CdAlSbTe (R3m, rhombohedral), temperature: 600, bands: hse06, doping: 20
functional: Boltzmann transport at a constant relaxation time (r²SCAN's bands fitted to HSE06's, with spin-orbit coupling)
Seebeck coefficient with 10²⁰ electrons per cm³ at 600 K from the bands alone: -148 μV/K
conductivity mass with 10²⁰ electrons per cm³ at 600 K: 0.22 mₑ
complexity factor with 10²⁰ electrons per cm³ at 600 K: 4.9
peak power factor with electrons at 600 K for 10 fs: 39.4 μW/(cm K²)
peak power factor with electrons at 600 K for 10 fs along the best axis: 51.4 μW/(cm K²)
ratio of the best axis's peak power factor with electrons at 600 K to the worst axis's at that doping: 3.1